| crystal | symmetry | system | theory | lowest optical phonon at the zone centre (negative if imaginary) [cm⁻¹] |
|---|---|---|---|---|
| GeBi2Te4 | R-3m, #166 | at a pressure of 8 GPa | LDA | 46.74 |
| MgHfSi | P63/mmc | - | MACE-MPA-0 (machine-learned potential) | 94.42 |
| ZrHf4N5 | R-3m, #166 | - | MACE-MPA-0 (machine-learned potential) | 69.70 |
| β-tin elemental silicon | I41/amd, #141 | (001)-plane biaxial strain: -1% | PBEsol | 133.5 |